Computed values

cubic V3W5 (Im-3m, cubic), under uniaxial strain of -1.2% in the [111] direction by MS-B86bl => electronic DOS in a window of about ±0.2 eV centered on the Fermi energy 0.546 states/eV per atom
tetragonal ZnSeO4 (I4_1/a, tetragonal), at the lattice parameters of ZnMoO4 by HSE06 => theoretical E_gap 3.40 eV
Zr6GaSi (P-6m2) by r2SCAN => formation energy from the elements -0.36 eV per atom
rutile SnO2 (P42/mnm), +1.6% uniaxial strain along [110], other dimensions held by PBEsol => ΔE vs. the undeformed cell 3.410 meV per atom, tension-positive uniaxial stress 5.866 GPa
cubic BaTiIrGa (F-43m, cubic) by SCAN => atomic volume 19.3 A^3/atom
orthorhombic Ca2LiAuIn4 (Amm2, orthorhombic) by AM05 => theoretical E_gap 0.00 eV
orthorhombic Sr3Zn2Sn2 (Immm, orthorhombic) by BEEF-vdW => electronic DOS in a window of about ±0.2 eV centered on the Fermi energy 0.494 states/eV per atom
cubic TiFe4In (F-43m, cubic) by PBEsol (remark: doubtful) => atomic volume 12.8 A^3/atom
hexagonal LiAgSi2 (P-6m2, hexagonal) by PBEsol => formation energy from the elements 0.69 eV per atom
orthorhombic Sr2BiPO6 (Cmc2_1, orthorhombic) by MACE-MPA-0 (machine-learned potential) => atomic volume 16.6 A^3/atom
cubic Ti4IrRh3As4 (P-43m, cubic) by PET-OMAD-S+D3(BJ) (machine-learned potential) => frequency of the lowest Γ-point optical mode (negative values denote imaginary frequencies) 114.0 cm⁻¹
rhombohedral SnB2VO6 (R-3, rhombohedral), under uniaxial strain of -0.8% in the [0001] direction by OFR2 => maximum atom-resolved spin moment 0.999 Bohr magnetons
rhombohedral Y4Zn3Ga (R-3m, rhombohedral), under uniaxial strain of +3.6% in the [1-100] direction by r2SCAN => a 5.162 angstrom, unit-cell edge length c 24.61 angstrom, mass density 5.583 g/cm3, average nearest-neighbor distance ⟨dNN⟩ 3.049 angstrom, smallest first-neighbour distance of gallium 3.074 angstrom, maximum first-shell bond length around gallium 3.172 angstrom
MnFe8Pt2Pd (Amm2), +4.5% shear strain between [001] and [010] by HSE06 (remark: not the ground state) => theoretical E_gap 0.00 eV
cubic LiScNiSi (F-43m, cubic) by PBEsol => theoretical Eg (direct) 1.101 eV
cubic PtSTe (F-43m, cubic) by r2SCAN0 => atomic volume 24.6 A^3/atom
rhombohedral InB4P3As2 (R3m, rhombohedral) by r2SCAN => reflectance R at λ = 589 nm 30.09 %, refractive index at 589 nm 2.602, extinction coefficient at 589 nm 1.383, refractive index at 193 nm 2.707, extinction coefficient at 193 nm 2.780
tetragonal CaCoNiSn2 (I-4m2, tetragonal) by r2SCAN => magnetic moment per atom 0.27 μB per atom
monoclinic TiMoPd4 (C2/m, monoclinic) by r2SCAN => electronic DOS in a window of about ±0.2 eV centered on the Fermi energy 0.662 states/eV per atom, Hill-averaged shear modulus GH 84.17 GPa, E_VRH 222.9 GPa, Poisson's ratio from the Hill-averaged bulk and shear moduli 0.324, longitudinal sound velocity vl (polycrystalline) 5.525 km/s, polycrystalline transverse sound velocity 2.818 km/s
cubic NaPrRuH6 (F-43m, cubic) by r2SCAN => electronic DOS in a window of about ±0.4 eV centered on the Fermi energy 0.469 states/eV per atom, spin polarisation of the electronic states near the Fermi level 100 %, maximum atom-resolved spin moment 1.874 Bohr magnetons
trigonal Au7Ag2 (P-31m, trigonal) by HSE06 => formation energy from the elements -0.03 eV per atom
orthorhombic Co3Ni3Al5Ge (Cmm2, orthorhombic) by r2SCAN => atomic volume 11.6 A^3/atom
MgTiTe2 (P63/mmc) by mBEEF (remark: doubtful: the gap is so narrow that the bands may be crossed or inverted) => theoretical E_gap 0.09 eV
Ca2WInO6 (Fm-3m), at 6 GPa by LAK (remark: doubtful: the average over energy may be far from the value at the Fermi level itself, and can even change the other way) => electronic DOS in a window of about ±0.2 eV centered on the Fermi energy 0.721 states/eV per atom